Relaxed structures from a DFT study of CF3CO adsorbed on Ir(111) precovered with 5.8 O per nm²

They can include metastable forms and reference structures, such as a clean host or a free molecule. Learned potentials proposed many of the starting structures, and made any amorphous part.

A slab (C2F3Ir96O7), relaxed in rev-vdW-DF2 with the first 64 atoms held:
108
Lattice="10.9144 0 0 -5.4572 9.4522 0 0 0 27.5" pbc="T T F"
Ir 1.364 0.788 6
Ir 4.093 0.788 6
Ir 6.822 0.788 6
Ir 9.55 0.788 6
Ir 0 3.151 6
Ir 2.729 3.151 6
Ir 5.457 3.151 6
Ir 8.186 3.151 6
Ir -1.364 5.514 6
Ir 1.364 5.514 6
Ir 4.093 5.514 6
Ir 6.822 5.514 6
Ir -2.729 7.877 6
Ir 0 7.877 6
Ir 2.729 7.877 6
Ir 5.457 7.877 6
Ir 0 0 8.228
Ir 2.729 0 8.228
Ir 5.457 0 8.228
Ir 8.186 0 8.228
Ir -1.364 2.363 8.228
Ir 1.364 2.363 8.228
Ir 4.093 2.363 8.228
Ir 6.822 2.363 8.228
Ir -2.729 4.726 8.228
Ir 0 4.726 8.228
Ir 2.729 4.726 8.228
Ir 5.457 4.726 8.228
Ir -4.093 7.089 8.228
Ir -1.364 7.089 8.228
Ir 1.364 7.089 8.228
Ir 4.093 7.089 8.228
Ir 0 1.575 10.456
Ir 2.729 1.575 10.456
Ir 5.457 1.575 10.456
Ir 8.186 1.575 10.456
Ir -1.364 3.938 10.456
Ir 1.364 3.938 10.456
Ir 4.093 3.938 10.456
Ir 6.822 3.938 10.456
Ir -2.729 6.301 10.456
Ir 0 6.301 10.456
Ir 2.729 6.301 10.456
Ir 5.457 6.301 10.456
Ir -4.093 8.665 10.456
Ir -1.364 8.665 10.456
Ir 1.364 8.665 10.456
Ir 4.093 8.665 10.456
Ir 1.364 0.788 12.684
Ir 4.093 0.788 12.684
Ir 6.822 0.788 12.684
Ir 9.55 0.788 12.684
Ir 0 3.151 12.684
Ir 2.729 3.151 12.684
Ir 5.457 3.151 12.684
Ir 8.186 3.151 12.684
Ir -1.364 5.514 12.684
Ir 1.364 5.514 12.684
Ir 4.093 5.514 12.684
Ir 6.822 5.514 12.684
Ir -2.729 7.877 12.684
Ir 0 7.877 12.684
Ir 2.729 7.877 12.684
Ir 5.457 7.877 12.684
Ir 2.735 0.02 14.901
Ir 8.179 0.003 14.92
Ir 1.37 2.347 14.921
Ir -1.36 2.361 14.868
Ir 4.103 2.368 14.874
Ir 6.83 2.36 14.929
Ir -2.728 4.74 14.906
Ir 0.002 4.704 14.909
Ir 2.73 4.739 14.884
Ir 5.448 4.711 14.923
Ir -1.372 7.093 14.925
Ir 1.367 7.084 14.881
Ir 4.092 7.085 14.913
Ir 6.815 7.085 14.867
Ir -5.439 9.439 14.892
Ir 0.004 9.435 14.936
Ir 0 6.24 17.049
Ir 0.023 1.535 17.127
Ir 5.488 1.574 17.131
Ir -1.298 3.942 17.14
Ir 1.33 3.942 17.119
Ir 4.063 3.966 17.126
Ir 5.403 6.308 17.12
Ir 1.365 8.634 17.112
Ir 4.166 8.624 17.083
Ir -4.084 8.663 17.125
Ir 8.162 1.538 17.186
Ir 2.681 1.58 17.206
Ir 6.74 3.88 17.188
Ir -2.704 6.285 17.195
Ir 2.718 6.345 17.224
Ir -1.32 8.615 17.191
O 9.586 0.721 18.433
O 4.17 0.806 18.429
O 8.253 3.184 18.419
O 6.745 5.509 18.419
O 2.705 3.235 18.454
O -2.76 7.894 18.458
C 2.317 6.97 19.044
O 1.697 8.06 19.177
F 3.866 5.646 20.296
C 2.658 6.233 20.366
F 1.725 5.277 20.575
F 2.654 7.072 21.413

A slab (C2F3Ir96O7), relaxed in rev-vdW-DF2 with the first 64 atoms held:
108
Lattice="10.9144 0 0 -5.4572 9.4522 0 0 0 27.5" pbc="T T F"
Ir 1.364 0.788 6
Ir 4.093 0.788 6
Ir 6.822 0.788 6
Ir 9.55 0.788 6
Ir 0 3.151 6
Ir 2.729 3.151 6
Ir 5.457 3.151 6
Ir 8.186 3.151 6
Ir -1.364 5.514 6
Ir 1.364 5.514 6
Ir 4.093 5.514 6
Ir 6.822 5.514 6
Ir -2.729 7.877 6
Ir 0 7.877 6
Ir 2.729 7.877 6
Ir 5.457 7.877 6
Ir 0 0 8.228
Ir 2.729 0 8.228
Ir 5.457 0 8.228
Ir 8.186 0 8.228
Ir -1.364 2.363 8.228
Ir 1.364 2.363 8.228
Ir 4.093 2.363 8.228
Ir 6.822 2.363 8.228
Ir -2.729 4.726 8.228
Ir 0 4.726 8.228
Ir 2.729 4.726 8.228
Ir 5.457 4.726 8.228
Ir -4.093 7.089 8.228
Ir -1.364 7.089 8.228
Ir 1.364 7.089 8.228
Ir 4.093 7.089 8.228
Ir 0 1.575 10.456
Ir 2.729 1.575 10.456
Ir 5.457 1.575 10.456
Ir 8.186 1.575 10.456
Ir -1.364 3.938 10.456
Ir 1.364 3.938 10.456
Ir 4.093 3.938 10.456
Ir 6.822 3.938 10.456
Ir -2.729 6.301 10.456
Ir 0 6.301 10.456
Ir 2.729 6.301 10.456
Ir 5.457 6.301 10.456
Ir -4.093 8.665 10.456
Ir -1.364 8.665 10.456
Ir 1.364 8.665 10.456
Ir 4.093 8.665 10.456
Ir 1.364 0.788 12.684
Ir 4.093 0.788 12.684
Ir 6.822 0.788 12.684
Ir 9.55 0.788 12.684
Ir 0 3.151 12.684
Ir 2.729 3.151 12.684
Ir 5.457 3.151 12.684
Ir 8.186 3.151 12.684
Ir -1.364 5.514 12.684
Ir 1.364 5.514 12.684
Ir 4.093 5.514 12.684
Ir 6.822 5.514 12.684
Ir -2.729 7.877 12.684
Ir 0 7.877 12.684
Ir 2.729 7.877 12.684
Ir 5.457 7.877 12.684
Ir 5.464 0.015 14.901
Ir 8.174 0 14.93
Ir -1.348 2.352 14.9
Ir 1.355 2.368 14.914
Ir 4.08 2.36 14.911
Ir 6.831 2.366 14.938
Ir -2.725 4.726 14.863
Ir -0.004 4.731 14.931
Ir 2.744 4.718 14.888
Ir 5.464 4.706 14.906
Ir -4.095 7.106 14.907
Ir -1.362 7.068 14.915
Ir 1.375 7.088 14.873
Ir 4.098 7.076 14.92
Ir -2.709 9.437 14.89
Ir 5.453 9.445 14.871
Ir 2.726 1.54 17.066
Ir 5.431 1.576 17.122
Ir -1.343 3.943 17.135
Ir 1.374 3.937 17.099
Ir 6.835 3.943 17.149
Ir -2.74 6.333 17.128
Ir 2.798 6.279 17.146
Ir 5.428 6.33 17.126
Ir -1.351 8.644 17.099
Ir 4.068 8.568 17.133
Ir -4.065 8.664 17.115
Ir 1.353 8.661 17.122
Ir 8.146 1.528 17.189
Ir 0.042 1.599 17.197
Ir 4.104 3.883 17.223
Ir -0.064 6.263 17.223
O 9.551 0.68 18.412
O 8.234 3.165 18.441
O 1.436 5.494 18.428
O 6.798 5.582 18.435
O 1.449 0.745 18.468
O -0.004 7.934 18.459
C 4.449 3.228 19.047
O 5.073 2.142 19.191
F 4.045 5.229 20.297
C 3.958 3.889 20.364
F 2.663 3.548 20.55
F 4.669 3.469 21.421

A slab (C2F3Ir96O7), relaxed in rev-vdW-DF2 with the first 64 atoms held:
108
Lattice="10.9144 0 0 -5.4572 9.4522 0 0 0 27.5" pbc="T T F"
Ir 1.364 0.788 6
Ir 4.093 0.788 6
Ir 6.822 0.788 6
Ir 9.55 0.788 6
Ir 0 3.151 6
Ir 2.729 3.151 6
Ir 5.457 3.151 6
Ir 8.186 3.151 6
Ir -1.364 5.514 6
Ir 1.364 5.514 6
Ir 4.093 5.514 6
Ir 6.822 5.514 6
Ir -2.729 7.877 6
Ir 0 7.877 6
Ir 2.729 7.877 6
Ir 5.457 7.877 6
Ir 0 0 8.228
Ir 2.729 0 8.228
Ir 5.457 0 8.228
Ir 8.186 0 8.228
Ir -1.364 2.363 8.228
Ir 1.364 2.363 8.228
Ir 4.093 2.363 8.228
Ir 6.822 2.363 8.228
Ir -2.729 4.726 8.228
Ir 0 4.726 8.228
Ir 2.729 4.726 8.228
Ir 5.457 4.726 8.228
Ir -4.093 7.089 8.228
Ir -1.364 7.089 8.228
Ir 1.364 7.089 8.228
Ir 4.093 7.089 8.228
Ir 0 1.575 10.456
Ir 2.729 1.575 10.456
Ir 5.457 1.575 10.456
Ir 8.186 1.575 10.456
Ir -1.364 3.938 10.456
Ir 1.364 3.938 10.456
Ir 4.093 3.938 10.456
Ir 6.822 3.938 10.456
Ir -2.729 6.301 10.456
Ir 0 6.301 10.456
Ir 2.729 6.301 10.456
Ir 5.457 6.301 10.456
Ir -4.093 8.665 10.456
Ir -1.364 8.665 10.456
Ir 1.364 8.665 10.456
Ir 4.093 8.665 10.456
Ir 1.364 0.788 12.684
Ir 4.093 0.788 12.684
Ir 6.822 0.788 12.684
Ir 9.55 0.788 12.684
Ir 0 3.151 12.684
Ir 2.729 3.151 12.684
Ir 5.457 3.151 12.684
Ir 8.186 3.151 12.684
Ir -1.364 5.514 12.684
Ir 1.364 5.514 12.684
Ir 4.093 5.514 12.684
Ir 6.822 5.514 12.684
Ir -2.729 7.877 12.684
Ir 0 7.877 12.684
Ir 2.729 7.877 12.684
Ir 5.457 7.877 12.684
Ir 0.006 -0.001 14.914
Ir 2.744 0.008 14.924
Ir 8.179 0.008 14.93
Ir -1.361 2.361 14.866
Ir 1.365 2.361 14.868
Ir 4.093 2.368 14.88
Ir 6.827 2.366 14.876
Ir -2.713 4.733 14.914
Ir 2.72 4.734 14.917
Ir 5.461 4.703 14.934
Ir -1.365 7.081 14.867
Ir 1.364 7.081 14.866
Ir 4.105 7.081 14.889
Ir 6.817 7.081 14.891
Ir 0.001 9.44 14.936
Ir 0.003 4.711 14.961
Ir 0.011 1.52 17.136
Ir 2.76 1.588 17.121
Ir 5.467 1.569 17.062
Ir 8.175 1.594 17.118
Ir -2.725 6.325 17.112
Ir 0.011 6.281 17.14
Ir 2.742 6.326 17.11
Ir 5.467 6.334 17.088
Ir -4.128 8.723 17.128
Ir 4.151 8.723 17.124
Ir -1.407 4.024 17.2
Ir 1.431 4.025 17.197
Ir 4.16 3.974 17.229
Ir 6.783 3.974 17.232
Ir -1.367 8.733 17.21
Ir 1.393 8.735 17.204
O 0.01 3.096 18.368
O 0.011 7.827 18.434
O -2.809 7.874 18.428
O 2.829 7.877 18.426
O 2.76 3.109 18.465
O 8.176 3.112 18.47
C 5.468 4.454 18.837
O 5.468 5.738 19.089
F 5.472 2.266 19.846
C 5.471 3.601 20.122
F 4.382 3.864 20.863
F 6.563 3.867 20.858

A slab (C2F3Ir96O7), relaxed in rev-vdW-DF2 with the first 64 atoms held:
108
Lattice="10.9144 0 0 -5.4572 9.4522 0 0 0 27.5" pbc="T T F"
Ir 1.364 0.788 6
Ir 4.093 0.788 6
Ir 6.822 0.788 6
Ir 9.55 0.788 6
Ir 0 3.151 6
Ir 2.729 3.151 6
Ir 5.457 3.151 6
Ir 8.186 3.151 6
Ir -1.364 5.514 6
Ir 1.364 5.514 6
Ir 4.093 5.514 6
Ir 6.822 5.514 6
Ir -2.729 7.877 6
Ir 0 7.877 6
Ir 2.729 7.877 6
Ir 5.457 7.877 6
Ir 0 0 8.228
Ir 2.729 0 8.228
Ir 5.457 0 8.228
Ir 8.186 0 8.228
Ir -1.364 2.363 8.228
Ir 1.364 2.363 8.228
Ir 4.093 2.363 8.228
Ir 6.822 2.363 8.228
Ir -2.729 4.726 8.228
Ir 0 4.726 8.228
Ir 2.729 4.726 8.228
Ir 5.457 4.726 8.228
Ir -4.093 7.089 8.228
Ir -1.364 7.089 8.228
Ir 1.364 7.089 8.228
Ir 4.093 7.089 8.228
Ir 0 1.575 10.456
Ir 2.729 1.575 10.456
Ir 5.457 1.575 10.456
Ir 8.186 1.575 10.456
Ir -1.364 3.938 10.456
Ir 1.364 3.938 10.456
Ir 4.093 3.938 10.456
Ir 6.822 3.938 10.456
Ir -2.729 6.301 10.456
Ir 0 6.301 10.456
Ir 2.729 6.301 10.456
Ir 5.457 6.301 10.456
Ir -4.093 8.665 10.456
Ir -1.364 8.665 10.456
Ir 1.364 8.665 10.456
Ir 4.093 8.665 10.456
Ir 1.364 0.788 12.684
Ir 4.093 0.788 12.684
Ir 6.822 0.788 12.684
Ir 9.55 0.788 12.684
Ir 0 3.151 12.684
Ir 2.729 3.151 12.684
Ir 5.457 3.151 12.684
Ir 8.186 3.151 12.684
Ir -1.364 5.514 12.684
Ir 1.364 5.514 12.684
Ir 4.093 5.514 12.684
Ir 6.822 5.514 12.684
Ir -2.729 7.877 12.684
Ir 0 7.877 12.684
Ir 2.729 7.877 12.684
Ir 5.457 7.877 12.684
Ir 2.727 0.01 14.925
Ir -1.365 2.384 14.896
Ir 1.353 2.353 14.899
Ir 4.099 2.359 14.872
Ir 6.839 2.35 14.897
Ir 0.027 4.719 14.884
Ir 2.747 4.732 14.912
Ir 5.439 4.735 14.929
Ir 8.17 4.736 14.926
Ir -4.078 7.075 14.902
Ir -1.357 7.093 14.869
Ir 1.355 7.076 14.916
Ir 4.087 7.094 14.914
Ir -5.438 9.44 14.889
Ir 2.737 9.431 14.91
Ir 0.014 9.449 14.952
Ir 5.486 1.54 17.138
Ir -0.016 1.61 17.119
Ir 2.704 1.584 17.121
Ir 8.211 1.593 17.098
Ir -1.351 3.949 17.096
Ir 1.376 3.916 17.1
Ir 6.824 3.922 17.102
Ir -0.002 6.272 17.085
Ir 5.443 6.285 17.124
Ir 1.322 8.65 17.128
Ir -1.332 8.736 17.129
Ir 4.099 8.672 17.135
Ir 4.089 3.998 17.22
Ir -2.736 6.252 17.203
Ir 2.688 6.337 17.224
Ir -4.06 8.718 17.196
O 5.515 3.104 18.445
O 5.457 7.82 18.442
O -2.64 7.915 18.436
O 9.534 0.859 18.453
O 2.677 3.126 18.459
O -1.287 5.461 18.467
C 2.31 6.969 19.052
O 1.689 8.054 19.202
F 3.84 5.601 20.286
C 2.645 6.21 20.366
F 1.693 5.27 20.559
F 2.656 7.035 21.422

A slab (C2F3Ir96O7), relaxed in rev-vdW-DF2 with the first 64 atoms held:
108
Lattice="10.9144 0 0 -5.4572 9.4522 0 0 0 27.5" pbc="T T F"
Ir 1.364 0.788 6
Ir 4.093 0.788 6
Ir 6.822 0.788 6
Ir 9.55 0.788 6
Ir 0 3.151 6
Ir 2.729 3.151 6
Ir 5.457 3.151 6
Ir 8.186 3.151 6
Ir -1.364 5.514 6
Ir 1.364 5.514 6
Ir 4.093 5.514 6
Ir 6.822 5.514 6
Ir -2.729 7.877 6
Ir 0 7.877 6
Ir 2.729 7.877 6
Ir 5.457 7.877 6
Ir 0 0 8.228
Ir 2.729 0 8.228
Ir 5.457 0 8.228
Ir 8.186 0 8.228
Ir -1.364 2.363 8.228
Ir 1.364 2.363 8.228
Ir 4.093 2.363 8.228
Ir 6.822 2.363 8.228
Ir -2.729 4.726 8.228
Ir 0 4.726 8.228
Ir 2.729 4.726 8.228
Ir 5.457 4.726 8.228
Ir -4.093 7.089 8.228
Ir -1.364 7.089 8.228
Ir 1.364 7.089 8.228
Ir 4.093 7.089 8.228
Ir 0 1.575 10.456
Ir 2.729 1.575 10.456
Ir 5.457 1.575 10.456
Ir 8.186 1.575 10.456
Ir -1.364 3.938 10.456
Ir 1.364 3.938 10.456
Ir 4.093 3.938 10.456
Ir 6.822 3.938 10.456
Ir -2.729 6.301 10.456
Ir 0 6.301 10.456
Ir 2.729 6.301 10.456
Ir 5.457 6.301 10.456
Ir -4.093 8.665 10.456
Ir -1.364 8.665 10.456
Ir 1.364 8.665 10.456
Ir 4.093 8.665 10.456
Ir 1.364 0.788 12.684
Ir 4.093 0.788 12.684
Ir 6.822 0.788 12.684
Ir 9.55 0.788 12.684
Ir 0 3.151 12.684
Ir 2.729 3.151 12.684
Ir 5.457 3.151 12.684
Ir 8.186 3.151 12.684
Ir -1.364 5.514 12.684
Ir 1.364 5.514 12.684
Ir 4.093 5.514 12.684
Ir 6.822 5.514 12.684
Ir -2.729 7.877 12.684
Ir 0 7.877 12.684
Ir 2.729 7.877 12.684
Ir 5.457 7.877 12.684
Ir 0.003 0 14.864
Ir 2.722 0.008 14.924
Ir -1.367 2.379 14.904
Ir 1.381 2.36 14.902
Ir 4.101 2.373 14.873
Ir 6.807 2.366 14.925
Ir 0.01 4.704 14.907
Ir 2.736 4.739 14.89
Ir 8.181 4.725 14.871
Ir -4.079 7.077 14.905
Ir -1.375 7.098 14.919
Ir 1.356 7.073 14.906
Ir 4.095 7.071 14.905
Ir 0.017 9.443 14.902
Ir 2.734 9.443 14.921
Ir 5.459 4.73 14.95
Ir 5.463 1.55 17.125
Ir 8.2 1.524 17.103
Ir 0.006 1.571 17.073
Ir 1.387 3.93 17.105
Ir 4.074 3.965 17.132
Ir -0.015 6.294 17.055
Ir 1.387 8.646 17.105
Ir -4.106 8.688 17.12
Ir -1.358 8.665 17.099
Ir 4.117 8.714 17.078
Ir 2.679 1.532 17.228
Ir -1.297 3.896 17.213
Ir 6.747 3.857 17.211
Ir -2.687 6.342 17.201
Ir 2.696 6.328 17.221
Ir 5.394 6.297 17.191
O 8.186 3.043 18.441
O 6.814 5.504 18.421
O 5.43 7.948 18.449
O 4.157 0.739 18.458
O 2.728 3.199 18.457
O -1.256 5.54 18.477
C 2.3 6.964 19.039
O 1.691 8.059 19.178
F 3.797 5.577 20.291
C 2.612 6.208 20.36
F 1.641 5.287 20.555
F 2.632 7.041 21.411
